Calculated properties

A surface O atom (bonded to Si, and to Al of the adsorbate; 0.6 Å below the adsorbate-free surface's top heavy atom; one of 2 alike) beside the adsorbed product of the step O-H* + O-AlBr2* → (O)2AlBr* + HBr (earlier: AlBr3 monomer binds at O-H and loses Br as HBr) on SiO$_2$ (amorphous, 4.1 surface OH per nm²) (coverage 0.69 per nm²) was studied in PBEsol ΔSCF on r2SCAN+rVV10 geometries (remark: its lab check passed, but had no case like this; one small patch, and a learned potential made the glass; the surface is metastable, as it has a lower form; the product may have lower forms), where its E$_B$(O 1s) (adsorbate-free surface E$_{vac}$ = 0, calibrated to one experimental line) equals 537.10 eV and its O 1s relative binding energy (substrate line set to zero) equals -1.06 eV.

An O atom (bonded to 1 Al at 1.78 Å, 1 Hf at 2.10 Å and 1 Zr at 2.22 Å; bonded to the added Al; 3.7 Å into the orthorhombic Hf0.5Zr0.5O2 from the electrode's outer plane that the polarization points away from) at Al on Zr's site (3.1 Å into the orthorhombic Hf0.5Zr0.5O2 from the electrode's outer plane that the polarization points away from) in a stack of TiN(111)/orthorhombic Hf$_{0.5}$Zr$_{0.5}$O$_2$/TiN(111) stack with 5.6 additional O atoms per nm² was studied in LAK ΔSCF on r2SCAN geometries (remark: atoms' shifts narrowly missed their lab check; one small model of the interface; the oxide has a head-to-head domain wall; the oxide's binding energies are probably too high), where its O 1s core-electron binding energy (CEBE) from the Fermi level, with one-line calibration to experiment equals 531.46 eV.

An O atom (bonded to C) of intact adsorbed CO on clean (-111)-oriented monoclinic ZrO$_2$ surface (coverage 0.75 per nm²) was studied in HSE06 ΔSCF on r2SCAN+rVV10 geometries (remark: its lab check passed, but had no case like this; less sure, as electrons probably drifted into a level that the hole pulls down), where its E$_B$(O 1s) (adsorbate-free surface E$_{vac}$ = 0, calibrated to one experimental line) equals 540.96 eV and its O 1s relative binding energy (substrate line set to zero) equals 5.78 eV.

A surface O atom (bonded to 2 Hf, and to Ta of the adsorbate; 1.2 Å below the adsorbate-free surface's top heavy atom) beside the adsorbed product of the step O-H* + Ta(NMe2)5 → O-Ta(NMe2)4* + HNMe2 on HfO$_2$ (amorphous, 6.7 surface OH per nm²) (coverage 0.84 per nm²) was studied in r2SCAN ΔSCF on r2SCAN+rVV10 geometries (remark: its lab check passed, but had no case like this; one small patch, and a learned potential made the glass; the product may have lower forms), where its E$_B$(O 1s) (adsorbate-free surface E$_{vac}$ = 0, calibrated to one experimental line) equals 534.69 eV, its O 1s relative binding energy (substrate line set to zero) equals 0.34 eV, its ΔBE_initial(O 1s) vs. substrate peak equals 0.40 eV and its final-state (screening) contribution to the O 1s binding energy shift from the substrate line equals -0.06 eV.